DFT results

Calculations on the (010) surface of Ca2AgCu2 (space group C2/c) (11.1 Å film) with AM05 (remark: doubtful: it includes the strain energy of another functional's geometry) yield an E_surf of 0.99 J m-2.
Calculations on Sr3AlGaAs4 (space group Cm) with r2SCAN yield an average volume per atom of 27.3 Å³ per atom.
With r²SCAN+D3(BJ)-ATM, we obtain for monoclinic Ti3Mo5(010) (space group C2/m) (4.5 Å thick layer) a work function of 4.57 eV.
Calculations on a neutral As interstitial in CaNi2SiAs (space group I4mm) (25-atom cell) with HSE06 yield an average DOS within approximately ±0.4 eV of the Fermi level of 0.313 states/eV per atom.
Calculations on Ag substituting for Ir (11-fold site) in Sc2Hf2Ir3 (space group R-3m) (1 in 21) with LDA (remark: doubtful: it includes the strain energy of another functional's geometry) yield a substitution energy E_sub of 2.56 eV.
Calculations on tetragonal Ti4MnRh3 (space group P4/mmm) with r2SCAN yield a length of lattice vector a of 2.985 Å and a c-axis lattice parameter of 12.79 Å.
With rev-vdW-DF2, we obtain for a tin dopant on an aluminum site (Sn_Al) (site 2 of 2) in trigonal In3AlN4 (space group P3m1) (Sn doping level: 25%) (remark: doubtful) a net spin magnetisation per cell of 0.115 Bohr magnetons and a highest spin moment of any atom of 0.033 Bohr magnetons.
With PBEsol+SOC, we obtain for tetragonal CaCoMnGe2(100) (space group I-4m2) (3.9 Å thick layer) an E_surf of 1.44 J m-2.